Simulation summary

An ordered monolayer of the alcohol C12H26O (R-OH → RO* + H*, R = dodecyl, H* on a surface anion) on clean (-111) surface of monoclinic HfO$_2$ was studied in optB88-vdW on rev-vdW-DF2 geometries (remark: this kind of calculation missed its lab check; at one density or more, protons moved, so the layer isn't quite the equation's product), where its surface density that minimises the energy per molecule, of the two values 2.29 and 4.58 equals 2.29 molecules/nm².